First-principles data

With binary-encounter-Bethe (BEB) theory on G0W0 levels//ωB97X-D3(BJ), we obtain for gaseous LuH2 (name: lutetium dihydride) (remark: not checked against measurements) a peak total electron-impact ionization cross section of 6.46 Å² and an electron energy at the peak of the ionization cross section of 63 eV.

Calculations on gaseous Al(CF3)2 (name: bis(trifluoromethyl)aluminium) with binary-encounter-Bethe (BEB) theory on Hartree-Fock orbitals with an ωB97M-V threshold (remark: this method missed its lab check) yield a peak total electron-impact ionization cross section of 10.8 Å².

Calculations on an O atom (bonded to 1 Ga and 2 Zn; 3.50 Å from the defect) at an O vacancy holding one H (charge +1; as H on metal; the missing O was bonded to 1 Ga and 3 Zn; nearest metals Ga at 1.8 Å, Zn at 2.0 Å, Zn at 2.5 Å, Zn at 2.7 Å and Ga at 3.2 Å) in amorphous Ga-Zn-O with Ga:Zn = 1:5 with HSE06 on r2SCAN geometries (remark: such values missed their lab check; a learned potential made the glass) yield a quadrupole coupling C_Q of ¹⁷O of 4.04 MHz.

Calculations on the reaction AlH2(acac)* → AlH(acac)* + H* on Al-terminated Ni2Al3(10-11) (acac: acetylacetonate) with optB88-vdW//rev-vdW-DF2 (remark: this method puts whole depositions too far uphill; a bond is so stretched that an adsorbate may be little more than its pieces) yield a reaction energy (each species adsorbed separately) of -0.06 eV.

Calculations on a Si atom occupying a Zr lattice site complexed with a Ca atom occupying a Zr lattice site (Si(Zr)–Ca(Zr)) in monoclinic ZrO2 (charge -1, spin 1/2, about C1 symmetry, nucleus: Zr with 7 O at 2.03 to 2.24 Å, 2.22 Å from the atom with the most spin) with HSE06 hybrid DFT (remark: this charge is never the stable one) yield a quadrupole coupling eQVzz/h of ⁹¹Zr of 28.1 MHz, a field-gradient asymmetry η of 0.73, a net spin on the atom (in its Voronoi cell) of -0.007 electrons, a net s spin on the atom (in its PAW sphere) of -0.001 electrons, a net p spin on the atom (in its PAW sphere) of -0.001 electrons and a net d spin on the atom (in its PAW sphere) of -0.005 electrons.

With HSE06 hybrid DFT, we obtain for a N atom occupying an O lattice site complexed with a Mg atom occupying a Hf lattice site (N(O)–Mg(Hf)) in ferroelectric orthorhombic HfO2 (charge +2, spin 1/2, on the O site with 3 Hf at a mean 2.10 Å, about C1 symmetry, nucleus: O with 4 Hf at 2.12 to 2.28 Å, 2.55 Å from the atom with the most spin) (remark: the electron may be partly the host's own) an isotropic ¹⁷O hyperfine coupling a of -4.36 MHz, an axial ¹⁷O hyperfine coupling b (A∥ = a + 2b) of -2.74 MHz, a quadrupole coupling eQVzz/h of ¹⁷O of -1.45 MHz, a field-gradient asymmetry η of 0.26, a net spin on the atom (in its Voronoi cell) of 0.015 electrons and a net s spin on the atom (in its PAW sphere) of 0.001 electrons.

Calculations on Ta occupying an Al site at the coincidence-site-lattice Σ5 (310)[001] symmetric tilt boundary in θ-CuAl2 (most compressed Al substitutional site, solute coverage 1/0.91 nm⁻²) with r2SCAN meta-GGA (remark: not checked against measurements) yield a segregation energy from a substitutional site in bulk CuAl2 (negative if bound) of 0.73 eV.

With r2SCAN ΔSCF, we obtain for an O atom (neighbours Zn at 1.95 Å (which has 3 O), Zn at 1.98 Å (4 O), Zn at 2.10 Å (3 O), In at 2.22 Å (6 O), Zn at 2.41 Å (4 O); 2.23 Å from the defect) at an O vacancy with one H 3.7 Å away (charge -1; as H on metal; the missing O was bonded to 4 Zn; the metals nearest to the vacant site are Zn at 1.3 Å, Zn at 1.7 Å, Zn at 1.7 Å, Zn at 2.8 Å and In at 3.3 Å) in amorphous In-Zn-O with In:Zn = 1:3 (remark: not checked against measurements; a learned potential made the glass; it may ionize in a larger cell; metals trap two of the electrons, and in HSE06 such forms are almost never as stable as charge +1; includes a lasting rearrangement of the glass; without the cell's charged background, about 0.2 eV higher per unit of positive charge) a core-level O 1s binding-energy shift (relative to its element's mean in the defect-free film) of -0.54 eV.

With PBEsol on r2SCAN geometries, we obtain for Hf diffusion by exchange with a vacancy in Mo2C (Pbcn, orthorhombic) (Mo-site substitution plus Mo vacancy, a < c < b cell convention) (remark: not checked against measurements) a solute-vacancy binding energy (positive if they attract) of 0.04 eV.

Calculations on gaseous ScCl3(py) (name: trichloro(pyridine)scandium) with G0W0@ωB97X-D3(BJ)//ωB97X-D3(BJ) (remark: not checked against measurements) yield a binding energy of occupied level 19 (counted from the highest, with levels of like energy grouped) of 26.6 eV, a binding energy of occupied level 20 (counted from the highest, with levels of like energy grouped) of 30.7 eV and a binding energy of occupied level 21 (counted from the highest, with levels of like energy grouped) of 39.4 eV.

Calculations on a Mg atom occupying a Si lattice site complexed with a Ge atom occupying a Si lattice site (Mg(Si)–Ge(Si)) in beta-Si3N4 (P6_3/m, hexagonal) (charge -1, Cs symmetry, local vibrational mode: the 2nd highest of 2, mostly of atoms other than the defect's Mg) with HSE06 at r2SCAN's lattice yield a harmonic wavenumber of 1205 cm-1.

With r2SCAN meta-GGA, we obtain for o-ZrO2 (Pca2₁, polar) with 3.12% of O sites vacant and uncompensated ((111) film at 0% biaxial strain, Zr32O62 cell, lowest unconstrained path found for polarization reversal in 32 formula units) (remark: not checked against measurements; a path that begins at a vacancy wasn't tried) a switching barrier of 41.4 meV per formula unit.

Calculations on an ordered monolayer of the phosphonic acid C11H26NO3P (R-PO(OH)2 → RPO3H* + H*, R = 11-aminoundecyl, H* on a surface anion) on unmodified GaN (10-10) surface with BEEF-vdW on rev-vdW-DF2 geometries (remark: this kind of calculation missed its lab check; at one density or more, protons moved, so the layer isn't quite the equation's product) yield a packing density with the lowest energy per molecule (out of 2.43, 3.04 and 4.06) of 2.43 molecules/nm².

Calculations on an O atom (bonded to 3 Zn; 3.56 Å from the defect) at interstitial H (charge +1; as a hydroxyl; nearest metals Ga at 2.4 Å, Zn at 2.4 Å, Ga at 2.6 Å, Ga at 3.1 Å and Ga at 3.3 Å) in amorphous Ga-Zn-O with Ga:Zn = 2:1 with LAK on r2SCAN geometries (remark: such values missed their lab check; a learned potential made the glass) yield a quadrupole coupling C_Q of ¹⁷O of 3.96 MHz.

Calculations on the reaction Al* + 3 F* + 2 Zn(C2H5)2(g) → Al vacancy + AlF(C2H5)2(g) + 2 ZnF(C2H5)(g) at a top Al atom (originally bonded to 6 F) on alpha-AlF3 (01-12), 6-fold coordinated site (1.92 nm² surface cell) with ωB97M-V//r2SCAN+rVV10 (remark: r2SCAN+rVV10 missed its lab check on which materials etch) yield an overall reaction energy per atom removed of 6.88 eV.

Calculations on a C atom (in C2H6N; bonded to 3 H and N; one of 2 alike) of the adsorbed product of the step Zr(NMe2)4 → Zr(NMe2)3* + NMe2* on bare Ge(100) slab with p(2×2) dimer buckling (coverage 0.78 × 10¹⁴ cm⁻²) with r2SCAN+rVV10 (remark: the product may have lower forms) yield a shortest bond length C-H of 1.09 Å, a longest bond length C-H of 1.11 Å, a bond length C-N of 1.45 Å and a height above the adsorbate-free surface's top heavy atom of 1.4 Å.

Calculations on a La atom occupying a Si lattice site (La(Si)) in 4H-SiC (4H, Si(k) site, q = -1) with PBEsol (partly with r2SCAN force constants) + T-matrix (remark: not checked against measurements; the defect's scattering is probably a little low; a charged defect's resonance can depend on the cell's size; from a small supercell, whose images affect the defect strongly) yield a lowest resonant phonon-scattering frequency (sharp or broad, from the scattering phase shifts) of 2.7 THz.

Calculations on neodymium-doped zinc blende GaN, 25 at.% on the cation sublattice (relaxed lattice parameters and positions (zero stress), one Ga36Nd12N48 SQS, no configurational averaging) with r2SCAN+rVV10 (remark: not checked against measurements) yield an energy relative to the wurtzite phase of 73.4 meV per formula unit.

Calculations on a near-interface oxygen vacancy in the Al2O3/In-terminated InP(001) stack (0.7 Å into the amorphous Al2O3 from interface 2, the lower cation-terminated (001) face of InP against Al2O3, at a site bonded to 2 Al + 1 In) with TASK (remark: one site in one model; one charge is only metastable; the same calculation in HSE06 missed its lab check) yield a transition level above valence band of InP (+1/0) of -0.19 eV.

With HSE06 on r2SCAN geometries, we obtain for an O atom (bonded to 1 In, 2 Ga and 1 Zn; 2.48 Å from the defect) at an O vacancy holding one H (charge -1; as H on metal; the missing O was bonded to 1 In, 1 Ga and 1 Zn; nearest metals Ga at 1.7 Å, Zn at 1.7 Å, In at 2.4 Å, Ga at 2.6 Å and In at 2.9 Å) in amorphous InGaZnO4 (remark: such values missed their lab check; a learned potential made the glass; it may ionize in a larger cell; metals trap two of the electrons, and in HSE06 such forms are almost never as stable as charge +1) a quadrupole coupling C_Q of ¹⁷O of -2.26 MHz.

With HSE06 hybrid DFT, we obtain for a vanadium atom occupying an Y lattice site in bixbyite Y2O3 (at the Y site with 6 O neighbors (average distance 2.28 Å), spin moment 2 μB in the 0 charge state and 3 μB in the -1 charge state) a transition level above valence band (0/-1) of 4.08 eV and a transition level below conduction band (0/-1) of 1.58 eV.

Calculations on an O atom (bonded to 2 Si at 1.59 to 1.60 Å with an angle of 120°; 3.8 Å from the defect's centre; 4.0 Å into the amorphous Si2N2O from the interface) at an N vacancy (charge +1; 0.7 Å into the amorphous Si2N2O from the interface) in a stack of Si2N2O/Si(001) interface with HSE06 ΔSCF (remark: atoms' shifts narrowly missed their lab check; one small model of the interface; atoms move off their sites) yield a core-level O 1s binding-energy shift (relative to the mean line inside the amorphous Si2N2O without the defect) of 0.77 eV.

Calculations on the Zn solute atom at the (110) surface of Mo (Im-3m, cubic) (Zn embedded in the topmost layer midway between steps, replacing one Mo, Zn–Zn spacing 8.1 Å parallel to the steps, which run along [1-11] between 11.5 Å terraces on non-reconstructed vicinal (5 4 -1)) with DFT (PBEsol) yield a height above the unrelaxed terrace of 0.10 Å and a shortest Zn-Mo distance of 2.76 Å.

Calculations on the ligand transfer F* + HBr → Br* + HF, which hands Br to a top Mg atom (originally bonded to 5 F) on MgF2(110) (1.58 nm² cell) with r2SCAN+rVV10 (remark: this method missed its lab check on barriers; no saddle was found; the ligand ends on another atom) yield an activation barrier (from the adsorbed state) of 1.25 eV.

With rev-vdW-DF2 on r2SCAN+rVV10 geometries, we obtain for one Se atom on free-standing graphene with a six-atom hole (one ring) whose 6 rim atoms are replaced by O (remark: r2SCAN+rVV10 missed the one such barrier measured; the atom probably desorbs more easily than it passes; assumes that the spin changes freely; partly strain, at r2SCAN+rVV10's lattice constant) a barrier to pass through the sheet from where it lands of 1.50 eV.

Calculations on the band of the bend of CH bonded to two C and Hf (mixed with the C-C stretch of CH bonded to two C and Hf; the 4th highest in wavenumber of 6 such; 4 modes per cell) at the reacting site after the step O-H* + HfCp2Me2 → O-Hf(C5H5)2Me* + CH4 on hydroxylated α-cristobalite SiO2(101) (single silanols, 4.9 OH/nm²) (cell area 1.6 nm²) with DFT (PBEsol) (remark: not checked against measurements; the product may have lower forms; rough, from few k-points) yield an infrared intensity (per cell, summed over both in-plane directions) of 48 km/mol.

Calculations on the gas-phase formation of ReHF5 and Al(CH3)2F from ReF6 and AlH(CH3)2 via ligand exchange with PBE0-D3(BJ)//ωB97X-D3(BJ) (remark: not checked against measurements; strong spin-orbit coupling is left out) yield a reaction enthalpy at 298 K of -106.3 kJ/mol.

With optB88-vdW//rev-vdW-DF2, we obtain for the reaction SiH2Cl2* → SiH2Cl* + Cl* on Co/Si-terminated CoSi(100) precovered with 3.4 CO per nm² (1.17 nm² cell) (remark: the same calculation in rev-vdW-DF2 missed its lab check on clean surfaces' barriers; the barrier may be too high, as the path starts above the reactants' lowest state; the clean surface's value is doubtful) an energy of the transition state less that on the clean surface, both relative to the gas of 0.17 eV.

Calculations on RuOF4 on the (0001) surface of ruthenium precovered with 23.6 boron atoms per nm² (surface cell area 1.02 nm²) with rev-vdW-DF2 (remark: it may split as it lands; the layer has a lower arrangement that the search missed; the search may have missed a lower arrangement of the layer) yield a net Bader charge on the adsorbate of -2.61 e, a work function change on adsorption of 0.44 eV and a highest harmonic wavenumber of the adsorbate of 671 cm-1.

With HSE06 on r2SCAN+rVV10 geometries, we obtain for perovskite-type CaTiO3 in which sodium replaces 2 of the calcium atoms and tantalum replaces 2 of the titanium atoms in 8 formula units (single SQS, relaxed to zero stress) (remark: not checked against measurements; the perovskite cell's tilts and polarity may come from its cation order) an energy relative to 0.75 perovskite CaTiO3 + 0.25 perovskite NaTaO3 of 31.3 meV per formula unit.

With LAK on r2SCAN geometries, we obtain for orthorhombic Pmc2₁ MgZnO2 with Mo at 2.6×10²¹ cm⁻³ on 12.5% of Mg sites (ordered alloy, periodic array of neutral dopants, at the undoped r2SCAN lattice, site symmetry 1, no spin-orbit coupling) (remark: not checked against measurements; the host is distorted throughout the cell; another form is close in energy, and other methods may prefer it) a mean energy of the minority-spin Mo d level in the conduction band (above the valence band edge) of 4.88 eV, a bottom of the minority-spin Mo d level in the conduction band (above the valence band edge) of 3.85 eV, a top of the minority-spin Mo d level in the conduction band (above the valence band edge) of 6.48 eV, a filling of the minority-spin Mo d level in the conduction band of 0.0 % and a share on Mo of the minority-spin Mo d level in the conduction band of 61 %.

With DD-RSH-CAM, we obtain for a Pt atom occupying a Ta lattice site (Pt(Ta)) in orthorhombic Ta3N5 (Wyckoff position 8f, coordinated by 6 N at 2.09 Å on average) a distance from the Pt atom to its nearest neighbour, N (charge +3) of 2.04 Å, a displacement of the Pt atom from the lattice site (charge +3) of 0.13 Å, a distance from the Pt atom to its nearest neighbour, N (charge -1) of 2.06 Å, a displacement of the Pt atom from the lattice site (charge -1) of 0.11 Å, a distance from the Pt atom to its nearest neighbour, N (charge -3) of 2.01 Å and a displacement of the Pt atom from the lattice site (charge -3) of 0.75 Å.